Simulation summary

- Al2O3 on Al0.25Ga0.75N(0001), Ga atom (bonded to 2 N at 1.84 to 1.85 Å and 1 O at 1.92 Å; 1.9 Å from the defect's centre; 1.5 Å into the Al0.25Ga0.75N from the interface at the Ga face (0001) of Al0.25Ga0.75N) at an N vacancy (charge +3; 1.5 Å into the Al0.25Ga0.75N from the interface at the Ga face (0001) of Al0.25Ga0.75N) in a stack: PBEsol ΔSCF on HSE06 geometries (remark: atoms' shifts narrowly missed their lab check; one small model of the interface; the glass has partly ordered; includes a wider rearrangement of the stack; atoms move off their sites) final-state contribution to the Ga 2p binding-energy shift relative to the mean line inside defect-free Al0.25Ga0.75N 0.06 eV
- Al2O3 on In3GaZn2O8 (both amorphous), Ga atom (bonded to 6 O at 1.87 to 2.28 Å; 3.1 Å from the defect's centre; at the interface) at an O vacancy (charge 0; 2.8 Å into the amorphous In3GaZn2O8 from the interface) in a stack: PBEsol ΔSCF on HSE06 geometries (remark: atoms' shifts narrowly missed their lab check; one small model of the interface; includes a wider rearrangement of the stack) final-state term in ΔEB(Ga 2p), taking the interior mean of the defect-free amorphous In3GaZn2O8 as zero 0.13 eV